DFT results

Ga2ZnPtBa (space group I-4m2, tetragonal) by r2SCAN+SOC → average DOS within approximately ±0.2 eV of the Fermi level 0.549 states/eV per atom
PbSi3CGe3 (space group Amm2, orthorhombic) by HSE06 hybrid DFT (remark: without LO-TO splitting) → highest phonon wavenumber at q = 0 (without LO–TO splitting) 639 1/cm
GaInScMg (space group Pmmm, orthorhombic) by AM05 → formation energy -0.42 eV/atom
Al4Sc5Y (space group P4/mmm, tetragonal) by DFT (PBEsol) → incompressibility 70 GPa
GaIn4N2Sb3 (space group R3m, rhombohedral) by DFT (PBEsol) (remark: doubtful) → average DOS within approximately ±0.2 eV of the Fermi level 0.244 states/eV per atom
Zn3MgS2Te2 (space group R3m, rhombohedral) by DFT (PBEsol) → hole effective mass (harmonic mean over directions) 0.302 m0, G_Hill 20.30 GPa, polycrystalline Young's modulus (Hill) 54.11 GPa, C11 86.77 GPa, C12 35.73 GPa
AlMnAgTe3 (space group Cm, monoclinic) by HSE06 hybrid DFT (remark: not the ground state; without LO-TO splitting) → highest phonon wavenumber at q = 0 (without LO–TO splitting) 333 1/cm
VRbTe3 (space group C2221, orthorhombic) by TM → formation energy -0.59 eV/atom
HfSe3 (space group P21/m), -1.5% biaxial strain in the (001) plane, other dimensions held by rVV10 → average DOS within approximately ±0.2 eV of the Fermi level 0.145 states/eV per atom, strain energy 4.728 meV/atom, average of the two in-plane principal stresses (tension taken as positive) -2.001 GPa
AlSCl (space group P3m1, trigonal) by rVV10 → lowest optical phonon frequency at Γ (imaginary shown as negative) 76.45 1/cm
In2CuAsSe2 (space group I-4m2, tetragonal), +1.5% biaxial strain parallel to (001) by BEEF-vdW → mean atomic volume 27.8 A^3/atom
MgGa2O3Se (space group P1) by DFT-LDA → theoretical minimum vertical band gap 1.993 eV